Simulation summary

Q: What does HISS give for hexagonal Al<sub>2</sub>NiSi [P6<sub>3</sub>/mmc] (in the Mg<sub>2</sub>NiSi lattice)?
A: The computed bandgap is 0.0 eV.

Task: estimate the DFT-PBEsol result for rhombohedral HfN<sub>2</sub>Sc [R-3m].
Answer: atomic volume 11 A^3/atom

Q: What does v2-sregTM give for L10 CoPt [P4/mmm]?
A: The computed bandgap is 0.0 eV.
Measurements on CoPt (phase not stated) find a band gap of 0 eV (metallic, no gap).

Task: estimate the PET-MAD-S 1.6 (machine-learned potential) result for Ti3MoAl2 [P-3m1].
Answer: VRH shear modulus G 62.63 GPa, Hill Young's modulus E<sub>H</sub> 162.0 GPa, elastic stiffness constant C<sub>11</sub> 226.1 GPa, elastic stiffness constant C<sub>12</sub> 95.88 GPa, elastic stiffness constant C<sub>13</sub> 72.82 GPa and elastic stiffness constant C<sub>33</sub> 242.9 GPa

Q: What does r2SCAN+rVV10 give for tetragonal AgRh<sub>4</sub>Ti<sub>5</sub> [P4/mmm]?
A: The computed bandgap is 0.0 eV.

Task: estimate the MACE-MPA-0+D3(BJ) (machine-learned potential) result for ScIn3Se4Te2 [Cm] (remark: without LO-TO splitting).
Answer: highest Γ-point phonon frequency 237 cm-1

Task: estimate the DFT-r2SCAN result for orthorhombic CdNZr<sub>3</sub> [Pmmm].
Answer: volumetric mass density 7.124 g/cc, average nearest-neighbor distance ⟨d<sub>NN</sub>⟩ 2.419 Å, length of lattice vector a 3.325 Å, unit-cell parameter b 4.405 Å, c 6.367 Å and ⟨d<sub>NN</sub>⟩ (Cd site, 12-fold coordination) 3.232 Å

Task: estimate the DFT-PBEsol result for InGa2Sb3 [C2/m].
Answer: formation enthalpy 0.0 eV/atom

Task: estimate the MS2 result for hexagonal HfO [P-62m].
Answer: density of states within about 0.2 eV of the Fermi energy 0.025 states/eV per atom

Task: estimate the DFT-PBEsol result for Ta2Nb2W4B3C [Cm].
Answer: atomic volume 13 A^3/atom

Q: What does DFT-HSE06 give for tetragonal BaCu<sub>2</sub>Mg<sub>2</sub> [I4/mmm]?
A: The atomic volume is 25 A^3/atom.

Task: estimate the rVV10 result for monoclinic Br<sub>4</sub>GaMoO [C2].
Answer: atomic volume 26 A^3/atom

Task: estimate the rigid-ion Morse (force field) result for TiGeO4 [I-4m2] (-3.6% biaxial strain in the (110) plane, other dimensions held).
Answer: lowest zone-centre optic mode frequency (negative when imaginary) 257.4 cm-1

Task: estimate the DFT-HSE06 result for Pb2Si3C3 [Pm].
Answer: density of states within about 0.2 eV of the Fermi energy 0.243 states/eV per atom

Task: estimate the r2SCAN+rVV10 result for rhombohedral GeS<sub>4</sub>Sb<sub>2</sub> [R-3m].
Answer: volumetric mass density 4.590 g/cc, average nearest-neighbor distance ⟨d<sub>NN</sub>⟩ 2.673 Å, length of lattice vector a 3.865 Å, c 37.28 Å and ⟨d<sub>NN</sub>⟩ (Sb site, 6-fold coordination) 2.769 Å

Q: What does RS-DDH give for trigonal Cl<sub>6</sub>Rb<sub>2</sub>Ti [P-3m1] (in the Cs<sub>2</sub>TiCl<sub>6</sub> lattice)?
A: The computed minimum direct band gap is 4.938 eV.

Q: What does mBEEF give for PbSnSSe [P21/m] (remark: doubtful: it includes the strain energy of another functional's geometry)?
A: The formation enthalpy is -0.4 eV/atom.

Task: estimate the DFT-PBEsol result for tetragonal Cd<sub>2</sub>InLa<sub>3</sub> [P4/mmm] (remark: doubtful: the average over energy may be far from the value at the Fermi level itself, and can even change the other way).
Answer: density of states within about 0.2 eV of the Fermi energy 1.243 states/eV per atom

Task: estimate the DFT-PBEsol result for orthorhombic GeO<sub>4</sub>Si [Cmmm] (remark: without LO-TO splitting).
Answer: highest Γ-point phonon frequency 872 cm-1

Q: What does PET-OMat-S (machine-learned potential) give for tetragonal Co<sub>3</sub>Pd<sub>2</sub> [I4/mmm]?
A: The atomic volume is 13 A^3/atom.

Task: estimate the DFT-PBEsol result for trigonal CdCl<sub>6</sub>InTl [P312] (in the TlHgInCl<sub>6</sub> lattice).
Answer: computed bandgap 3.0 eV

Q: What does DFT-HSE06 give for orthorhombic FeO<sub>3</sub>Ru [Amm2] (remark: not the ground state; doubtful: it includes the strain energy of another functional's geometry)?
A: The formation enthalpy is -1.2 eV/atom.

Task: estimate the PET-OMat-S (machine-learned potential) result for tetragonal Rh<sub>4</sub>V [I4/m].
Answer: K<sub>0</sub> 242 GPa

Task: estimate the BEEF-vdW result for orthorhombic Al<sub>5</sub>N<sub>2</sub>Sb<sub>3</sub> [Imm2].
Answer: atomic volume 20 A^3/atom